DFT results

cubic La4Pb3(310) (I-43d, no. 220) was studied in PBEsol, where its surface formation energy equals 0.93 J m-2.
tetragonal Zr3As(130) (P42/n, no. 86) was studied in r2SCAN, where its surface formation energy equals 1.82 J m-2.
The (111) surface of TiRh2Cu (P4/mmm) was studied in r2SCAN, where its surface formation energy equals 2.17 J m-2.
trigonal Ti3NbAl2(11-20) (P-3m1, no. 164) was studied in r2SCAN, where its surface formation energy equals 2.13 J m-2.
monoclinic Mg4Ag2Ga5(10-3) (P2/m, no. 10) was studied in r2SCAN (remark: perhaps lowered by a distortion), where its surface formation energy equals 0.78 J m-2.
Within r2SCAN+rVV10, hexagonal ZrTiAl(21-30) (P63/mmc, no. 194) is found to have a surface formation energy of 2.27 J m-2.
orthorhombic Zr2Te(201) (Pnma, no. 62) was studied in r2SCAN, where its surface formation energy equals 1.20 J m-2.
monoclinic Ag2In2SiSe6(110) (Cc, no. 9) was studied in r2SCAN+rVV10 (remark: may be polar), where its surface formation energy equals 0.47 J m-2.